Calculated properties

We ran r²SCAN on YScAgAu (#99) and found that its worst-axis ρ0λ is 17.9 ×10⁻¹⁶ Ω m².
We ran r²SCAN on 2H-Au and found that its worst-axis ρ0λ is 8.81 ×10⁻¹⁶ Ω m².